Simulation summary

Formula & System & Theory & Result \\
\hline
CH3N(C)CH2CH2N(CH2)CH3 on Al/Co-terminated CoAl(110) & - & rev-vdW-DF2 & shortest bond from adsorbate C to surface Co 1.85 Å; shortest bond from adsorbate C to surface Al 2.42 Å; shortest bond from adsorbate N to surface Al 2.10 Å; shortest bond from adsorbate H to surface Co 1.72 Å; longest C-N bond length within the adsorbate 1.52 Å; C-C bond length within the adsorbate 1.54 Å \\
3-hexyne adsorbed on bare Co(0001) & adsorbed as the whole molecule, 0.68 per square nanometre & vdW-DF2 & shortest bond from adsorbate C to surface Co 2.10 Å \\